Simulation summary

According to LAK, Ta3Nb3P2N4 [P1] (remark: doubtful: it includes the strain energy of another functional's geometry) has an excess enthalpy over a mechanical mixture of C2 TaNbP2 and C2 TaNbN2 of 289.4 meV atom⁻¹.